Computed values

| formula | case | theory | remark | ⁹¹Zr nuclear quadrupole coupling constant (NQCC) [MHz] | Voronoi atomic spin population ρ [electrons] |
|---|---|---|---|---|---|
| m-zirconia | Si–Mg complex (Si_Zr–Mg_Zr), charge -1, spin 1/2, about C1 symmetry, nucleus: Zr with 7 O at 2.09 to 2.19 Å, 2.09 Å from the atom with the most spin | DD-PBE0 on HSE06 geometries | this charge is never the stable one | -33.8 | -0.018 |